We ran r2SCAN meta-GGA on the neutral v<sub>Al</sub> defect in intermetallic VIrCoAl (space group F-43m) (32-atom simulation cell) (remark: doubtful: the average over energy may be far from the value at the Fermi level itself, and can even change the other way) and found that its spin polarization near the Fermi level is 81.88 %.
When the intermetallic CoAuAgSn<sub>2</sub>(11-20) surface (space group P3m1) (4.3 Å thick film) is calculated with r2SCAN meta-GGA (remark: doubtful), the spin polarization near the Fermi level is -10.67 %.
We ran optPBE-vdW on a (001)-oriented surface of praseodymium nickel germanide PrNiGe<sub>2</sub> (space group Cmcm) (4.2 Å thick film) and found that its spin polarization near the Fermi level is 58.34 % and its largest local spin magnetic moment μ<sub>spin</sub> is 2.099 Bohr magnetons.
We ran HSE06 hybrid DFT on the Zn<sub>Ni</sub> defect in bismuth nickel fluoride BiNiF<sub>6</sub> (space group R-3) (1 in every 4 substituted) (remark: doubtful) and found that its spin polarization near the Fermi level is 15.50 % and its net spin magnetization integrated over the cell is 2 Bohr magnetons.
We ran r²SCAN+rVV10 on the intermetallic Co<sub>3</sub>Cu<sub>4</sub>(11-20) surface (space group R3m) (3.7 Å thick film) (remark: doubtful) and found that its spin polarization near the Fermi level is -47.23 %.
We ran r²SCAN+rVV10 on the Nb<sub>V</sub> defect (15-fold site) in D88 V<sub>5</sub>Si<sub>3</sub> (1 in every 20 substituted) (remark: doubtful: the cells may be in different spin or electronic states, so their differences needn't come from the stated change) and found that its spin polarization near the Fermi level is -1.75 %, its net spin magnetization integrated over the cell is 0.588 Bohr magnetons and its largest local spin magnetic moment μ<sub>spin</sub> is 0.883 Bohr magnetons.
When the lanthanum cerium copper oxide LaCeCuO<sub>4</sub> (space group Cmcm) is calculated with r2SCAN meta-GGA, the spin polarization near the Fermi level is 78.59 % and the largest local spin magnetic moment μ<sub>spin</sub> is 0.527 Bohr magnetons.
We ran r2SCAN meta-GGA on the Zn<sub>Ga</sub> defect (site 1 of 2) in intermetallic MnRu<sub>4</sub>FeGa<sub>2</sub> (space group P4/mmm) (1 in every 8 substituted) (remark: doubtful: the average over energy may be far from the value at the Fermi level itself, and can even change the other way) and found that its spin polarization near the Fermi level is 59.54 %.
We ran r2SCAN meta-GGA on the neutral V<sub>Cs</sub> defect (8-fold site) in cesium osmium oxide Cs<sub>3</sub>OsO<sub>4</sub> (space group I4/mmm) (32-atom simulation cell) and found that its spin polarization near the Fermi level is 86.96 %, its net spin magnetization integrated over the cell is 3 Bohr magnetons and its largest local spin magnetic moment μ<sub>spin</sub> is 0.318 Bohr magnetons.
We ran HISS on the (001) surface of FePt2 (space group I41/amd) (11.5 Å film) (remark: doubtful) and found that its spin polarization near the Fermi level is 0.30 %.
When the Sn<sub>Ge</sub> defect in manganese iridium cobalt germanide MnIrCoGe (space group F-43m) (12.5% Sn doping) is calculated with r2SCAN meta-GGA (remark: doubtful), the spin polarization near the Fermi level is 79.38 %.
We ran DFT-LDA on the Fe<sub>Cu</sub> defect in intermetallic CoAuCuSn<sub>3</sub> (space group P-3m1) (1 in every 6 substituted) (remark: doubtful) and found that its spin polarization near the Fermi level is -6.48 % and its net spin magnetization integrated over the cell is 2.045 Bohr magnetons.
When the Al<sub>Si</sub> defect in nickel silicide Ni<sub>7</sub>Si (space group Fm-3m) (1 in every 4 substituted) is calculated with DFT (PBEsol) (remark: doubtful: the average over energy may be far from the value at the Fermi level itself, and can even change the other way), the spin polarization near the Fermi level is -34.18 %.
We ran DFT (PBEsol) on a slab cut parallel to the (100) plane of intermetallic RhPd<sub>4</sub>Ni<sub>4</sub> (about 8 Å thick, orientation given in the ordered crystal's axes, with cobalt in place of the outermost nickel) and found that its spin polarization near the Fermi level is -56.60 % and its largest local spin magnetic moment μ<sub>spin</sub> is 2.100 Bohr magnetons.
When the neutral Co<sub>Sc</sub> defect in intermetallic Sc<sub>2</sub>CoAl<sub>3</sub> (space group P6<sub>3</sub>/mmc) (36-atom simulation cell) is calculated with HSE12s, the spin polarization near the Fermi level is 0.39 % and the largest local spin magnetic moment μ<sub>spin</sub> is 2.047 Bohr magnetons.
When the intermetallic TiTaMnIr(110) surface (space group F-43m) (6.5 Å thick film) is calculated with rMS-RPBEl (remark: doubtful), the spin polarization near the Fermi level is -44.40 % and the largest local spin magnetic moment μ<sub>spin</sub> is 2.120 Bohr magnetons.
We ran GAM on the potassium praseodymium telluride KPrTe<sub>4</sub> (space group P4/nbm) (remark: doubtful: differences from other cells or methods may come from unequal k-meshes, smearings or other settings) and found that its spin polarization near the Fermi level is 86.87 %.
We ran v2-sregTM on the Rh<sub>Nb</sub> defect in C15 NbCo<sub>2</sub> (1 in every 8 substituted) and found that its spin polarization near the Fermi level is -14.92 % and its largest local spin magnetic moment μ<sub>spin</sub> is 1.323 Bohr magnetons.
When the Co<sub>Rh</sub> defect in Heusler Rh<sub>2</sub>NiSn (1 in every 16 substituted) is calculated with DFT (PBEsol) (remark: doubtful: the average over energy may be far from the value at the Fermi level itself, and can even change the other way), the spin polarization near the Fermi level is -45.14 %.
We ran r2SCAN meta-GGA on the titanium molybdenum tungsten oxide TiMoWO<sub>9</sub> (space group P4mm) and found that its spin polarization near the Fermi level is -66.71 % and its largest local spin magnetic moment μ<sub>spin</sub> is 0.640 Bohr magnetons.
We ran r²SCAN+D3(BJ)-ATM on Y substituting for Sc in ScCu2O4 (space group C2/c) (1 in 4) and found that its spin polarization near the Fermi level is 48.49 %, its net spin magnetization integrated over the cell is 3.999 Bohr magnetons and its largest local spin magnetic moment μ<sub>spin</sub> is 0.573 Bohr magnetons.
When Heusler NbCo<sub>2</sub>Al is calculated with HSE06 hybrid DFT (remark: doubtful), the spin polarization near the Fermi level is 38.48 %.
We ran r²SCAN+D3(BJ)-ATM on the Ti<sub>Sc</sub> defect (14-fold site) in intermetallic Mg<sub>4</sub>Sc<sub>3</sub>Ag (space group P4/mmm) (1 in every 12 substituted) and found that its spin polarization near the Fermi level is 6.07 %, its net spin magnetization integrated over the cell is 1.419 Bohr magnetons and its largest local spin magnetic moment μ<sub>spin</sub> is 1.594 Bohr magnetons.
We ran DFT (PBEsol) on intermetallic RhNi<sub>2</sub>Pt<sub>2</sub> (space group C2/m) and found that its spin polarization near the Fermi level is -15.20 %, its largest local spin magnetic moment μ<sub>spin</sub> is 0.564 Bohr magnetons and its energy relative to the composition-weighted average of RhNi<sub>4</sub> and RhPt<sub>4</sub> in their I4/m forms is -35.35 meV per atom.
We ran HSE06 hybrid DFT on the Gd<sub>Ba</sub> defect in cubic perovskite BaNbO<sub>3</sub> (space group Pm-3m) (1 in every 8 substituted) (remark: doubtful) and found that its spin polarization near the Fermi level is 5.24 % and its net spin magnetization integrated over the cell is 6.741 Bohr magnetons.
We ran DFT (PBEsol) on the (100) surface of MnPdNiGa (space group I-4m2) (3.8 Å film) (remark: doubtful) and found that its spin polarization near the Fermi level is -0.72 %.
When a 2D sheet of Hf<sub>2</sub>VS<sub>4</sub>Te<sub>2</sub> (space group C2/m) (1-layer-thick film) is calculated with r²SCAN+D3(BJ), the spin polarization near the Fermi level is 67.96 % and the largest local spin magnetic moment μ<sub>spin</sub> is 1.571 Bohr magnetons.
When Cu substituting for Pd in DyPdBi (space group F-43m) (1 in 8) is calculated with DFT (PBEsol), the spin polarization near the Fermi level is -90.74 %.
When the Ni<sub>Pd</sub> defect in intermetallic HfCoPdIn (space group F-43m) (1 in every 8 substituted) is calculated with r2SCAN meta-GGA (remark: doubtful: the average over energy may be far from the value at the Fermi level itself, and can even change the other way), the spin polarization near the Fermi level is 3.44 %.
When the (110) surface of Y2CoAg (space group P4/mmm) (9.5 Å film) is calculated with r2SCAN meta-GGA, the spin polarization near the Fermi level is 1.27 % and the largest local spin magnetic moment μ<sub>spin</sub> is 1.378 Bohr magnetons.
We ran DFT (PBEsol) on ZrTaCo4 (space group F-43m) and found that its spin polarization near the Fermi level is -12.02 % and its largest local spin magnetic moment μ<sub>spin</sub> is 0.331 Bohr magnetons.
When the intermetallic Mg<sub>4</sub>MnPd<sub>5</sub>(110) surface (space group P4/mmm) (6.4 Å thick film) is calculated with HSE06 hybrid DFT (remark: not the ground state), the spin polarization near the Fermi level is -4.10 % and the largest local spin magnetic moment μ<sub>spin</sub> is 4.548 Bohr magnetons.